Simulation summary

When Zn0.375Cd0.625Se/Zn0.6875Cd0.3125Se0.625Te0.375 on InP(001) is calculated with HSE06 + spin-orbit coupling, the electron barrier from the first layer into the second is 0.414 eV, the hole barrier from the first layer into the second is -0.498 eV, the theoretical first layer's gap is 1.62 eV and the theoretical second layer's gap is 1.54 eV.
We ran r²SCAN+rVV10 with HSE06 band edges on tetragonal NbP (103)/monoclinic Cu₂SiSe₃ (010) (remark: this method failed a lab check: a barrier's change between two metals on one substrate) and found that its electron barrier is 0.723 eV and its hole barrier is 0.691 eV.
We ran r²SCAN+rVV10 on cubic V₃Si (100) deposited on cubic TaN (100) and found that its work of separation is 3.31 J/m², its shortest distance across is 1.97 Å and its contact potential is 0.610 eV.
When perovskite lanthanum scandate is calculated with r2SCAN, the formation energy is -3.83 eV per atom.